DFT results

## Co6Cu [C2/m], Ru atom occupying a Co lattice site (Ru_Co) (next to 10 Co and 2 Cu), 1 in every 30 substituted
PBEsol results
unit-cell parameter a: 8.194 Å
unit cell dimension b: 2.469 Å
lattice constant c: 7.402 Å
avg. dopant–NN distance (12 neighbors): 2.501 Å
change in cell volume per atom: 1.008 %

## SrNi2Si2 [I4/mmm]
r2SCAN results
unit-cell parameter a: 4.049 Å
lattice constant c: 10.21 Å
mass density: 5.181 g/cm^3
average nearest-neighbor distance ⟨dNN⟩: 2.478 Å
separation of the closest pair of atoms: 2.292 Å

## AgHS [C2/m], F atom occupying a S lattice site (F_S), 1 in every 16 substituted
r2SCAN results
unit-cell parameter a: 7.732 Å
unit cell dimension b: 4.453 Å
lattice constant c: 6.031 Å
average distance from the dopant site to its nearest neighbor: 0.937 Å
change in cell volume per atom: 1.446 %

## HfPd2Si2 [I4/mmm]
r2SCAN results
unit-cell parameter a: 3.907 Å
lattice constant c: 10.22 Å

## Y6ScInN8 [P2/m], O atom occupying a N lattice site (O_N) (site 3 of 4), 1 in every 16 substituted
r2SCAN results
unit-cell parameter a: 5.898 Å
unit cell dimension b: 3.414 Å
lattice constant c: 11.26 Å
avg. dopant–NN distance (6 neighbors): 2.438 Å
change in cell volume per atom: -0.328 %

## Ti3CAsN [P-3m1], S atom occupying a N lattice site (S_N), 1 in every 8 substituted
r2SCAN results
unit-cell parameter a: 3.175 Å
lattice constant c: 16.73 Å
avg. dopant–NN distance (6 neighbors): 2.342 Å
change in cell volume per atom: 2.134 %

## AuAl8 [I4/mmm]
PBEsol results
unit-cell parameter a: 8.520 Å
lattice constant c: 3.994 Å
mass density: 4.728 g/cm^3
average nearest-neighbor distance ⟨dNN⟩: 2.827 Å
separation of the closest pair of atoms: 2.825 Å

## W2SeTe3 [Cm], As substituting for Se (site 2 of 2), 1 in 4
r2SCAN+rVV10 results
unit-cell parameter a: 28.29 Å
unit cell dimension b: 3.491 Å
lattice constant c: 6.040 Å
avg. dopant–NN distance (3 neighbors): 2.520 Å
change in cell volume per atom: -0.809 %

## Ba2SrMg [P4/mmm]
r2SCAN results
unit-cell parameter a: 4.410 Å
lattice constant c: 10.76 Å
mass density: 3.067 g/cm^3
average nearest-neighbor distance ⟨dNN⟩: 3.926 Å
separation of the closest pair of atoms: 3.765 Å

## La2FeNiGe4 [Amm2]
r2SCAN results
unit-cell parameter a: 4.261 Å
unit cell dimension b: 4.419 Å
lattice constant c: 16.90 Å

## Sc6AlN7 [C2/m]
r2SCAN results
unit-cell parameter a: 9.920 Å
unit cell dimension b: 4.464 Å
lattice constant c: 7.016 Å

## Ti4Zn [I4/mmm]
r2SCAN results
unit-cell parameter a: 2.910 Å
lattice constant c: 19.58 Å